Relaxed structures from a DFT study of AlH3(N(CH3)3) adsorbed on Mo(110) precovered with 2.3 acac per nm²

They can include metastable forms and reference structures, such as a clean host or a free molecule. Learned potentials proposed many of the starting structures, and made any amorphous part.

A slab (AlC23H40Mo100NO8), relaxed in rev-vdW-DF2 with the first 50 atoms held:
173
Lattice="13.6343 0 0 -4.5448 12.8545 0 0 0 25" pbc="T T F"
Mo 0 0 6
Mo 2.727 0 6
Mo 5.454 0 6
Mo 8.181 0 6
Mo 10.907 0 6
Mo -0.909 2.571 6
Mo 1.818 2.571 6
Mo 4.545 2.571 6
Mo 7.272 2.571 6
Mo 9.998 2.571 6
Mo -1.818 5.142 6
Mo 0.909 5.142 6
Mo 3.636 5.142 6
Mo 6.363 5.142 6
Mo 9.089 5.142 6
Mo -2.727 7.713 6
Mo 0 7.713 6
Mo 2.727 7.713 6
Mo 5.454 7.713 6
Mo 8.181 7.713 6
Mo -3.636 10.284 6
Mo -0.909 10.284 6
Mo 1.818 10.284 6
Mo 4.545 10.284 6
Mo 7.272 10.284 6
Mo 0.909 1.286 8.226
Mo 3.636 1.286 8.226
Mo 6.363 1.286 8.226
Mo 9.089 1.286 8.226
Mo 11.816 1.286 8.226
Mo 0 3.856 8.226
Mo 2.727 3.856 8.226
Mo 5.454 3.856 8.226
Mo 8.181 3.856 8.226
Mo 10.907 3.856 8.226
Mo -0.909 6.427 8.226
Mo 1.818 6.427 8.226
Mo 4.545 6.427 8.226
Mo 7.272 6.427 8.226
Mo 9.999 6.427 8.226
Mo -1.818 8.998 8.226
Mo 0.909 8.998 8.226
Mo 3.636 8.998 8.226
Mo 6.363 8.998 8.226
Mo 9.089 8.998 8.226
Mo -2.727 11.569 8.226
Mo 0 11.569 8.226
Mo 2.727 11.569 8.226
Mo 5.454 11.569 8.226
Mo 8.181 11.569 8.226
Mo 10.892 -0.001 10.438
Mo 1.827 2.579 10.404
Mo 10.005 2.57 10.449
Mo 6.368 5.14 10.424
Mo 11.807 5.125 10.447
Mo -2.711 7.721 10.393
Mo 5.482 7.718 10.428
Mo 1.815 10.298 10.414
Mo 4.542 10.269 10.435
Mo 2.72 0.001 10.467
Mo 5.486 0.003 10.459
Mo 8.191 0.005 10.453
Mo -0.889 2.558 10.474
Mo 4.561 2.553 10.476
Mo 7.286 2.569 10.48
Mo 9.07 5.139 10.478
Mo 0.927 5.154 10.457
Mo 3.642 5.151 10.477
Mo 0.002 7.709 10.466
Mo 2.734 7.728 10.462
Mo 8.195 7.697 10.494
Mo -3.617 10.285 10.466
Mo -0.9 10.298 10.494
Mo 7.295 10.26 10.463
Mo 9.087 12.841 10.475
Mo 11.794 1.199 12.635
Mo 3.656 1.276 12.581
Mo 0 3.752 12.599
Mo 2.717 3.779 12.632
Mo 10.895 3.858 12.582
Mo 4.515 6.338 12.618
Mo -0.971 6.431 12.585
Mo 6.296 8.919 12.643
Mo 3.713 8.967 12.554
Mo -0.011 11.468 12.628
Mo 2.74 11.522 12.615
Mo 5.555 11.489 12.604
Mo 8.168 11.556 12.607
Mo 6.32 1.199 12.7
Mo 0.971 1.292 12.705
Mo 9.043 1.319 12.679
Mo 5.495 3.804 12.651
Mo 8.29 3.894 12.682
Mo 1.727 6.406 12.704
Mo 7.19 6.368 12.653
Mo 10.103 6.404 12.668
Mo -1.851 8.939 12.659
Mo 9.102 8.858 12.674
Mo 0.974 8.969 12.693
Mo -2.801 11.565 12.699
O 12.189 2.979 14.079
O 3.183 5.495 14.08
O -1.37 10.637 14.077
O 8.031 5.298 14.315
O 0.341 6.357 14.325
O 6.961 7.818 14.283
O 5.013 1.247 14.368
H 5.7 11.4 14.422
O 9.471 11.585 14.352
C -0.318 0.995 14.482
C 4.304 3.518 14.469
C 4.448 4.983 14.545
C -0.289 8.64 14.471
H 2.75 11.467 14.507
H 9.098 1.309 14.569
C -0.186 2.462 14.553
C 5.409 2.573 14.633
C 0.786 7.653 14.649
C -0.114 10.102 14.56
Al 4.212 12.422 14.608
C 0.773 0.039 14.675
H 12.275 0.594 14.697
H 3.272 3.127 14.721
C 9.256 5.897 14.685
C 8.22 8.344 14.676
C 9.303 7.356 14.756
H -1.321 8.272 14.75
H 10.156 7.71 15.343
H 10.072 4.056 15.476
H 7.206 1.989 15.625
H 0.286 4.295 15.605
H 4.847 6.814 15.609
H 7.42 10.129 15.574
H 0.373 11.896 15.675
C 6.363 2.671 15.794
C 0.284 3.208 15.783
C 9.986 5.118 15.758
C 4.966 5.729 15.753
C 8.094 9.3 15.839
C 0.331 10.805 15.821
H -2.124 12.133 15.816
C 1.681 0.085 15.882
H 2.225 1.036 15.948
H 6.782 3.681 15.886
H 6.04 5.55 15.885
H 11.001 5.512 15.911
H 2.343 6.805 15.861
C 1.665 7.667 15.879
H 2.276 8.578 15.918
H 1.305 2.908 16.053
H 9.07 9.734 16.093
H 1.334 10.46 16.101
H 5.202 10.199 16.264
H 6.603 12.189 16.411
H -0.382 2.989 16.64
N 4.494 12.171 16.623
H 10.409 0.934 16.724
H 5.852 2.401 16.739
H 9.431 5.18 16.715
H 4.425 5.421 16.667
H 7.69 8.771 16.725
H 3.472 10.317 16.686
H -0.362 10.575 16.653
H 1.049 7.613 16.797
H -3.451 12.803 16.811
C 4.472 10.709 16.905
C 5.83 12.721 16.981
H 2.456 12.521 17.105
H 8.083 1.073 17.321
C 3.451 12.842 17.441
H 4.713 10.533 17.967
H 6.011 12.589 18.061
H 3.585 12.581 18.504

A slab (AlC23H40Mo100NO8), relaxed in rev-vdW-DF2 with the first 50 atoms held:
173
Lattice="13.6343 0 0 -4.5448 12.8545 0 0 0 25" pbc="T T F"
Mo 0 0 6
Mo 2.727 0 6
Mo 5.454 0 6
Mo 8.181 0 6
Mo 10.907 0 6
Mo -0.909 2.571 6
Mo 1.818 2.571 6
Mo 4.545 2.571 6
Mo 7.272 2.571 6
Mo 9.998 2.571 6
Mo -1.818 5.142 6
Mo 0.909 5.142 6
Mo 3.636 5.142 6
Mo 6.363 5.142 6
Mo 9.089 5.142 6
Mo -2.727 7.713 6
Mo 0 7.713 6
Mo 2.727 7.713 6
Mo 5.454 7.713 6
Mo 8.181 7.713 6
Mo -3.636 10.284 6
Mo -0.909 10.284 6
Mo 1.818 10.284 6
Mo 4.545 10.284 6
Mo 7.272 10.284 6
Mo 0.909 1.286 8.226
Mo 3.636 1.286 8.226
Mo 6.363 1.286 8.226
Mo 9.089 1.286 8.226
Mo 11.816 1.286 8.226
Mo 0 3.856 8.226
Mo 2.727 3.856 8.226
Mo 5.454 3.856 8.226
Mo 8.181 3.856 8.226
Mo 10.907 3.856 8.226
Mo -0.909 6.427 8.226
Mo 1.818 6.427 8.226
Mo 4.545 6.427 8.226
Mo 7.272 6.427 8.226
Mo 9.999 6.427 8.226
Mo -1.818 8.998 8.226
Mo 0.909 8.998 8.226
Mo 3.636 8.998 8.226
Mo 6.363 8.998 8.226
Mo 9.089 8.998 8.226
Mo -2.727 11.569 8.226
Mo 0 11.569 8.226
Mo 2.727 11.569 8.226
Mo 5.454 11.569 8.226
Mo 8.181 11.569 8.226
Mo 10.89 0.004 10.428
Mo 1.823 2.588 10.396
Mo 6.366 5.144 10.418
Mo -2.72 7.726 10.392
Mo 5.471 7.713 10.435
Mo 4.537 10.249 10.445
Mo 1.814 10.293 10.415
Mo 7.273 10.258 10.44
Mo 2.716 0.012 10.478
Mo 5.476 0.002 10.459
Mo -0.911 2.586 10.482
Mo 4.554 2.562 10.481
Mo 7.268 2.561 10.46
Mo 9.998 2.584 10.462
Mo 9.114 5.116 10.48
Mo 11.805 5.144 10.486
Mo 0.923 5.155 10.461
Mo 3.637 5.157 10.486
Mo 0.006 7.711 10.477
Mo 2.737 7.724 10.481
Mo 8.209 7.712 10.453
Mo -3.62 10.306 10.46
Mo -0.902 10.303 10.491
Mo 3.641 12.848 10.452
Mo 9.088 12.85 10.454
Mo 7.251 6.324 12.528
Mo 11.762 1.201 12.553
Mo 3.641 1.295 12.583
Mo 9.043 1.251 12.637
Mo -0.011 3.782 12.605
Mo 2.736 3.793 12.634
Mo 8.208 3.837 12.635
Mo -0.93 6.463 12.571
Mo -1.83 8.934 12.625
Mo 9.085 8.923 12.592
Mo 3.71 8.951 12.578
Mo 5.565 11.441 12.599
Mo -0.031 11.466 12.635
Mo 2.721 11.509 12.613
Mo 8.169 11.571 12.585
Mo 6.308 1.196 12.684
Mo 0.911 1.332 12.694
Mo 5.508 3.838 12.698
Mo 1.74 6.421 12.733
Mo 4.515 6.353 12.66
Mo 10.012 6.445 12.7
Mo 6.361 8.9 12.656
Mo 0.968 8.98 12.71
Mo -2.836 11.58 12.7
Mo 10.859 3.792 12.808
O 3.17 5.489 14.123
O -1.396 10.647 14.079
O -1.175 3.435 14.322
O 0.338 6.373 14.347
O 7.803 8.559 14.273
O 5.011 1.249 14.363
O 9.4 4.01 14.421
H 5.732 11.362 14.406
O 9.36 11.68 14.356
C -0.377 1.147 14.487
H 9.062 1.236 14.536
C 4.303 3.515 14.506
C 8.697 6.313 14.49
C -0.297 8.655 14.479
H 2.727 11.479 14.513
H 12.178 0.813 14.635
C 4.434 4.98 14.587
H 7.634 5.943 14.642
C 8.901 7.768 14.636
C -0.149 10.118 14.578
Al 4.229 12.37 14.597
C 0.664 0.129 14.697
C -0.108 2.59 14.65
C 5.408 2.569 14.653
H 3.274 3.111 14.73
C 9.764 5.328 14.736
C 0.777 7.67 14.67
H -1.335 8.266 14.701
H 7.23 1.978 15.603
H 0.766 4.257 15.687
H 4.869 6.804 15.658
H 9.679 9.492 15.659
H 0.316 11.92 15.685
C 6.372 2.631 15.809
C 0.636 3.175 15.834
C 4.912 5.716 15.82
C 9.599 8.407 15.821
C 0.29 10.829 15.836
C 1.599 0.105 15.891
H 2.354 0.9 15.864
H 11.376 6.198 15.937
H 2.353 6.853 15.88
C 1.649 7.692 15.905
H -2.41 12.002 15.887
H 1.619 2.719 15.983
H 6.773 3.641 15.953
H 11.253 4.441 15.984
C 10.662 5.365 15.956
H 10.602 8.002 15.987
H 2.228 8.623 15.96
H 5.953 5.46 16.053
H 1.298 10.5 16.116
H 5.369 10.19 16.255
H 6.669 12.214 16.327
H 3.627 10.228 16.649
N 4.569 12.127 16.6
H 10.43 0.935 16.663
H 5.874 2.303 16.744
H 4.287 5.456 16.696
H 9.005 8.231 16.739
H -0.4 10.594 16.669
H 1.034 0.187 16.839
H 0.046 3.016 16.758
H 1.028 7.606 16.817
H 10.059 5.435 16.88
C 4.605 10.666 16.885
C 5.896 12.722 16.92
H 2.533 12.401 17.134
H 8.107 1 17.293
C 3.523 12.769 17.436
H 4.837 10.502 17.951
H 6.11 12.597 17.995
H 3.696 12.535 18.5

A slab (AlC23H40Mo100NO8), relaxed in rev-vdW-DF2 with the first 50 atoms held:
173
Lattice="13.6343 0 0 -4.5448 12.8545 0 0 0 25" pbc="T T F"
Mo 0 0 6
Mo 2.727 0 6
Mo 5.454 0 6
Mo 8.181 0 6
Mo 10.907 0 6
Mo -0.909 2.571 6
Mo 1.818 2.571 6
Mo 4.545 2.571 6
Mo 7.272 2.571 6
Mo 9.998 2.571 6
Mo -1.818 5.142 6
Mo 0.909 5.142 6
Mo 3.636 5.142 6
Mo 6.363 5.142 6
Mo 9.089 5.142 6
Mo -2.727 7.713 6
Mo 0 7.713 6
Mo 2.727 7.713 6
Mo 5.454 7.713 6
Mo 8.181 7.713 6
Mo -3.636 10.284 6
Mo -0.909 10.284 6
Mo 1.818 10.284 6
Mo 4.545 10.284 6
Mo 7.272 10.284 6
Mo 0.909 1.286 8.226
Mo 3.636 1.286 8.226
Mo 6.363 1.286 8.226
Mo 9.089 1.286 8.226
Mo 11.816 1.286 8.226
Mo 0 3.856 8.226
Mo 2.727 3.856 8.226
Mo 5.454 3.856 8.226
Mo 8.181 3.856 8.226
Mo 10.907 3.856 8.226
Mo -0.909 6.427 8.226
Mo 1.818 6.427 8.226
Mo 4.545 6.427 8.226
Mo 7.272 6.427 8.226
Mo 9.999 6.427 8.226
Mo -1.818 8.998 8.226
Mo 0.909 8.998 8.226
Mo 3.636 8.998 8.226
Mo 6.363 8.998 8.226
Mo 9.089 8.998 8.226
Mo -2.727 11.569 8.226
Mo 0 11.569 8.226
Mo 2.727 11.569 8.226
Mo 5.454 11.569 8.226
Mo 8.181 11.569 8.226
Mo 10.892 -0.001 10.438
Mo 1.826 2.579 10.403
Mo 10.006 2.57 10.449
Mo 6.368 5.14 10.424
Mo 11.807 5.125 10.447
Mo -2.71 7.721 10.393
Mo 5.482 7.718 10.428
Mo 1.815 10.298 10.414
Mo 4.542 10.269 10.435
Mo 2.72 0.001 10.467
Mo 5.486 0.003 10.459
Mo 8.191 0.004 10.453
Mo -0.888 2.558 10.473
Mo 4.561 2.553 10.476
Mo 7.286 2.569 10.48
Mo 9.07 5.139 10.477
Mo 0.927 5.154 10.457
Mo 3.642 5.151 10.477
Mo 0.002 7.709 10.466
Mo 2.734 7.728 10.462
Mo 8.195 7.697 10.495
Mo -3.617 10.285 10.466
Mo -0.9 10.298 10.494
Mo 7.295 10.259 10.463
Mo 9.087 12.841 10.475
Mo 11.795 1.199 12.635
Mo 3.656 1.276 12.581
Mo 0.001 3.752 12.599
Mo 2.717 3.779 12.632
Mo 10.895 3.858 12.582
Mo 4.515 6.338 12.618
Mo -0.971 6.431 12.585
Mo 6.296 8.919 12.643
Mo 3.713 8.967 12.554
Mo -0.011 11.468 12.628
Mo 2.741 11.522 12.616
Mo 5.555 11.489 12.604
Mo 8.167 11.556 12.607
Mo 6.32 1.199 12.7
Mo 0.971 1.291 12.705
Mo 9.043 1.32 12.679
Mo 5.495 3.804 12.651
Mo 8.291 3.894 12.681
Mo 1.727 6.408 12.705
Mo 7.19 6.367 12.653
Mo 10.104 6.404 12.668
Mo -1.851 8.939 12.659
Mo 9.102 8.858 12.675
Mo 0.974 8.97 12.693
Mo -2.801 11.564 12.699
O 12.189 2.979 14.079
O 3.183 5.494 14.079
O -1.369 10.638 14.078
O 8.03 5.296 14.315
O 0.342 6.358 14.326
O 6.962 7.818 14.282
O 5.013 1.246 14.367
H 5.7 11.398 14.422
O 9.47 11.585 14.351
C -0.318 0.995 14.481
C 4.304 3.518 14.469
C 4.448 4.983 14.544
C -0.288 8.641 14.471
H 2.753 11.468 14.509
H 9.097 1.312 14.568
C -0.185 2.462 14.553
C 5.409 2.572 14.633
C 0.787 7.654 14.649
C -0.113 10.103 14.561
Al 4.215 12.425 14.608
C 0.773 0.039 14.675
H 12.275 0.594 14.695
H 3.272 3.127 14.721
C 9.256 5.895 14.685
C 8.222 8.342 14.677
C 9.303 7.353 14.756
H -1.321 8.273 14.751
H 10.158 7.707 15.343
H 10.07 4.052 15.474
H 7.205 1.988 15.625
H 0.287 4.295 15.605
H 4.846 6.814 15.609
H 7.42 10.126 15.575
H 0.376 11.896 15.676
C 6.362 2.671 15.793
C 0.285 3.208 15.782
C 9.985 5.114 15.757
C 4.966 5.729 15.753
C 8.095 9.297 15.84
C 0.333 10.805 15.822
H -2.124 12.132 15.816
C 1.681 0.084 15.882
H 2.225 1.035 15.949
H 6.782 3.68 15.884
H 6.04 5.549 15.885
H 11 5.508 15.912
H 2.342 6.805 15.862
C 1.668 7.669 15.878
H 2.282 8.579 15.91
H 1.306 2.908 16.053
H 9.071 9.732 16.095
H 1.335 10.459 16.101
H 5.188 10.199 16.267
H 6.613 12.177 16.397
H -0.381 2.989 16.64
N 4.505 12.181 16.625
H 10.437 0.931 16.708
H 5.852 2.401 16.739
H 9.429 5.176 16.714
H 4.425 5.42 16.667
H 7.691 8.767 16.726
H 3.464 10.338 16.711
H -0.361 10.576 16.653
H 1.053 7.622 16.796
H -3.451 12.802 16.81
C 4.471 10.72 16.915
C 5.85 12.719 16.97
H 2.475 12.552 17.12
H 8.118 1.095 17.319
C 8.021 0.011 17.446
H 4.725 10.547 17.974
H 6.037 12.591 18.05
H 3.615 12.61 18.51

A slab (AlC23H40Mo100NO8), relaxed in rev-vdW-DF2 with the first 50 atoms held:
173
Lattice="13.6343 0 0 -4.5448 12.8545 0 0 0 30" pbc="T T F"
Mo 0 0 6
Mo 2.727 0 6
Mo 5.454 0 6
Mo 8.181 0 6
Mo 10.907 0 6
Mo -0.909 2.571 6
Mo 1.818 2.571 6
Mo 4.545 2.571 6
Mo 7.272 2.571 6
Mo 9.998 2.571 6
Mo -1.818 5.142 6
Mo 0.909 5.142 6
Mo 3.636 5.142 6
Mo 6.363 5.142 6
Mo 9.089 5.142 6
Mo -2.727 7.713 6
Mo 0 7.713 6
Mo 2.727 7.713 6
Mo 5.454 7.713 6
Mo 8.181 7.713 6
Mo -3.636 10.284 6
Mo -0.909 10.284 6
Mo 1.818 10.284 6
Mo 4.545 10.284 6
Mo 7.272 10.284 6
Mo 0.909 1.286 8.226
Mo 3.636 1.286 8.226
Mo 6.363 1.286 8.226
Mo 9.089 1.286 8.226
Mo 11.816 1.286 8.226
Mo 0 3.856 8.226
Mo 2.727 3.856 8.226
Mo 5.454 3.856 8.226
Mo 8.181 3.856 8.226
Mo 10.907 3.856 8.226
Mo -0.909 6.427 8.226
Mo 1.818 6.427 8.226
Mo 4.545 6.427 8.226
Mo 7.272 6.427 8.226
Mo 9.999 6.427 8.226
Mo -1.818 8.998 8.226
Mo 0.909 8.998 8.226
Mo 3.636 8.998 8.226
Mo 6.363 8.998 8.226
Mo 9.089 8.998 8.226
Mo -2.727 11.569 8.226
Mo 0 11.569 8.226
Mo 2.727 11.569 8.226
Mo 5.454 11.569 8.226
Mo 8.181 11.569 8.226
Mo 5.481 0.028 10.423
Mo 8.192 0.012 10.407
Mo 9.088 5.14 10.445
Mo -1.813 5.151 10.419
Mo 0.921 5.152 10.443
Mo 6.37 5.157 10.403
Mo -0.012 7.711 10.439
Mo 5.456 7.687 10.411
Mo 10.894 7.712 10.424
Mo -3.605 10.314 10.429
Mo -4.518 12.851 10.443
Mo 2.766 0.001 10.459
Mo 10.015 2.548 10.487
Mo 1.802 2.554 10.465
Mo 4.514 2.584 10.497
Mo 7.281 2.577 10.454
Mo 12.712 2.558 10.496
Mo 3.627 5.118 10.506
Mo 2.73 7.707 10.481
Mo 8.154 7.727 10.482
Mo -0.901 10.287 10.486
Mo 1.801 10.297 10.469
Mo 4.539 10.283 10.463
Mo 7.269 10.27 10.48
Mo 6.357 12.836 10.458
Mo 6.423 1.287 12.537
Mo -0.916 6.44 12.55
Mo 0.907 1.181 12.606
Mo 8.119 3.922 12.569
Mo 1.727 6.392 12.639
Mo 10.031 6.392 12.576
Mo 3.649 8.942 12.566
Mo -1.834 8.973 12.619
Mo 9.135 8.981 12.599
Mo -2.737 11.571 12.646
Mo 2.737 11.572 12.643
Mo 5.388 11.552 12.598
Mo 11.86 1.19 12.675
Mo 9.099 1.297 12.66
Mo 3.689 1.368 12.663
Mo -0.045 3.848 12.653
Mo 2.618 3.826 12.707
Mo 5.571 3.891 12.678
Mo 10.865 3.963 12.703
Mo 4.545 6.377 12.67
Mo 7.307 6.464 12.664
Mo 0.864 8.947 12.671
Mo 6.195 8.932 12.716
Mo 8.174 11.491 12.65
Mo 0.052 11.673 12.703
O 2.396 9.911 14.05
O 10.53 1.892 14.161
O -0.35 1.548 14.257
O 3.568 2.796 14.304
O 2.469 5.328 14.281
O 7.15 7.891 14.306
O -2.211 10.333 14.311
O 6.048 10.446 14.253
C 0.158 10.357 14.477
C 8.368 8.536 14.633
C 1.512 10.937 14.561
C -1.085 11.109 14.64
C -0.237 2.891 14.691
C 10.763 3.162 14.733
C 4.768 3.43 14.691
C 3.715 5.86 14.685
H 0.088 9.242 14.706
C 8.39 9.993 14.709
C 7.301 10.961 14.667
C 12.139 3.625 14.78
C 4.789 4.881 14.796
H 9.277 10.358 15.237
H 5.767 1.609 15.278
H 5.665 5.252 15.338
H 8.748 3.417 15.434
H -1.407 4.553 15.354
H 9.287 6.721 15.361
H 2.864 7.67 15.501
H 1.685 2.57 15.626
H -2.305 12.571 15.638
H 6.418 12.696 15.6
C 5.552 2.612 15.688
C 9.174 7.777 15.663
H 3.113 11.897 15.657
C 0.722 3.049 15.846
C 9.781 3.537 15.804
C 3.591 6.894 15.782
H 10.174 8.217 15.778
C 2.079 11.555 15.819
C 7.188 11.94 15.811
C -1.363 12.026 15.807
H 6.511 3.09 15.93
H -0.57 12.773 15.936
H 0.913 4.115 16.038
H 4.561 7.385 15.958
H 8.141 12.467 15.964
H 9.921 4.586 16.099
H 1.481 12.418 16.135
H 4.969 2.484 16.621
H 8.66 7.806 16.643
H 2.078 10.812 16.638
H 9.913 2.899 16.699
H 3.25 6.424 16.725
H -1.456 11.443 16.742
H 6.921 11.411 16.745
H 0.292 2.594 16.759
H 6.906 5.889 17.152
H 7.617 4.365 17.802
H 4.716 5.105 17.988
C 7.369 5.408 18.034
H 8.293 5.943 18.297
H 5.481 3.632 18.683
H 5.573 7.313 18.671
C 5.215 4.678 18.877
N 6.448 5.439 19.192
C 6.099 6.841 19.52
H 4.536 4.72 19.737
H 7.019 7.399 19.741
H 7.663 3.097 20.154
H 5.452 6.853 20.406
Al 7.395 4.548 20.805
H 8.665 5.526 20.942
H 6.237 4.662 21.914

A slab (AlC23H40Mo100NO8), relaxed in rev-vdW-DF2 with the first 50 atoms held:
173
Lattice="13.6343 0 0 -4.5448 12.8545 0 0 0 30" pbc="T T F"
Mo 0 0 6
Mo 2.727 0 6
Mo 5.454 0 6
Mo 8.181 0 6
Mo 10.907 0 6
Mo -0.909 2.571 6
Mo 1.818 2.571 6
Mo 4.545 2.571 6
Mo 7.272 2.571 6
Mo 9.998 2.571 6
Mo -1.818 5.142 6
Mo 0.909 5.142 6
Mo 3.636 5.142 6
Mo 6.363 5.142 6
Mo 9.089 5.142 6
Mo -2.727 7.713 6
Mo 0 7.713 6
Mo 2.727 7.713 6
Mo 5.454 7.713 6
Mo 8.181 7.713 6
Mo -3.636 10.284 6
Mo -0.909 10.284 6
Mo 1.818 10.284 6
Mo 4.545 10.284 6
Mo 7.272 10.284 6
Mo 0.909 1.286 8.226
Mo 3.636 1.286 8.226
Mo 6.363 1.286 8.226
Mo 9.089 1.286 8.226
Mo 11.816 1.286 8.226
Mo 0 3.856 8.226
Mo 2.727 3.856 8.226
Mo 5.454 3.856 8.226
Mo 8.181 3.856 8.226
Mo 10.907 3.856 8.226
Mo -0.909 6.427 8.226
Mo 1.818 6.427 8.226
Mo 4.545 6.427 8.226
Mo 7.272 6.427 8.226
Mo 9.999 6.427 8.226
Mo -1.818 8.998 8.226
Mo 0.909 8.998 8.226
Mo 3.636 8.998 8.226
Mo 6.363 8.998 8.226
Mo 9.089 8.998 8.226
Mo -2.727 11.569 8.226
Mo 0 11.569 8.226
Mo 2.727 11.569 8.226
Mo 5.454 11.569 8.226
Mo 8.181 11.569 8.226
Mo 5.478 0.028 10.425
Mo 8.193 0.01 10.412
Mo 9.087 5.142 10.444
Mo -1.808 5.153 10.413
Mo 0.92 5.152 10.442
Mo 6.371 5.153 10.406
Mo -0.012 7.713 10.435
Mo 5.457 7.687 10.41
Mo 10.895 7.712 10.424
Mo -3.605 10.312 10.43
Mo -4.519 12.853 10.444
Mo 2.764 0.002 10.459
Mo 10.019 2.549 10.493
Mo 1.801 2.556 10.469
Mo 4.514 2.584 10.497
Mo 7.282 2.576 10.454
Mo 12.714 2.559 10.498
Mo 3.627 5.119 10.504
Mo 2.729 7.708 10.48
Mo 8.155 7.726 10.481
Mo -0.901 10.287 10.485
Mo 1.8 10.298 10.469
Mo 4.538 10.283 10.465
Mo 7.267 10.271 10.479
Mo 6.357 12.836 10.456
Mo 6.419 1.287 12.537
Mo -0.912 6.444 12.543
Mo 0.905 1.18 12.608
Mo 8.133 3.91 12.578
Mo 1.726 6.39 12.636
Mo 10.032 6.391 12.577
Mo 3.643 8.94 12.566
Mo -1.827 8.977 12.623
Mo 9.136 8.977 12.601
Mo 5.393 11.541 12.611
Mo 8.169 11.486 12.65
Mo 2.732 11.574 12.641
Mo 11.835 1.183 12.682
Mo 9.104 1.3 12.658
Mo 3.682 1.37 12.668
Mo -0.054 3.845 12.664
Mo 2.621 3.827 12.708
Mo 5.574 3.885 12.674
Mo 10.867 3.97 12.683
Mo 4.543 6.38 12.661
Mo 7.312 6.457 12.66
Mo 0.86 8.947 12.667
Mo 6.195 8.933 12.705
Mo -2.739 11.573 12.65
Mo 0.042 11.673 12.705
O 2.368 9.901 14.042
O 10.524 1.751 14.237
O -0.355 1.534 14.252
O 3.565 2.798 14.311
O 2.474 5.337 14.281
O 7.141 7.88 14.291
O -2.228 10.335 14.314
O 6 10.407 14.273
C 0.139 10.358 14.48
C 8.345 8.526 14.641
C 1.495 10.936 14.553
C -1.103 11.115 14.64
C -0.271 2.879 14.69
C 10.717 3.075 14.69
C 4.769 3.435 14.69
C 3.723 5.862 14.69
H 0.072 9.247 14.719
C 8.364 9.986 14.695
C 7.254 10.941 14.66
C 12.084 3.58 14.763
C 4.793 4.884 14.801
H 9.241 10.36 15.233
H 5.743 1.615 15.335
H -1.492 4.511 15.336
H 9.3 6.721 15.337
H 8.697 3.318 15.404
H 5.663 5.252 15.355
H 2.893 7.682 15.512
H 1.65 2.595 15.642
H 3.099 11.921 15.623
H -2.326 12.573 15.642
H 6.371 12.657 15.628
C 5.549 2.636 15.706
C 9.143 7.763 15.671
C 9.732 3.47 15.759
C 3.614 6.898 15.786
H 10.124 8.228 15.834
C 2.075 11.558 15.804
C 7.134 11.892 15.828
C -1.382 12.031 15.809
C 0.676 3.057 15.852
H 6.517 3.111 15.911
H -0.59 12.779 15.937
H 0.848 4.126 16.046
H 9.851 4.528 16.034
H 4.591 7.374 15.956
H 8.088 12.407 16.008
H 1.465 12.407 16.135
H 8.601 7.736 16.637
H 2.107 10.81 16.617
H 4.977 2.562 16.654
H 9.883 2.847 16.663
H 3.281 6.428 16.731
H 6.853 11.331 16.739
H -1.473 11.444 16.743
H 0.246 2.597 16.763
H 7.822 4.91 18.014
H 6.878 3.407 18.302
C 7.164 4.387 18.721
H 6.263 4.992 18.885
H 9.753 3.926 19.077
H 8.845 2.407 19.392
H 9.288 6.604 19.554
C 9.102 3.404 19.79
N 7.875 4.205 20.007
H 6.681 2.528 20.572
H 9.634 3.294 20.744
Al 8.398 6.051 20.781
C 6.988 3.511 20.97
H 6.936 6.698 20.964
H 6.1 4.129 21.151
H 7.524 3.374 21.918
H 9.18 5.59 22.107
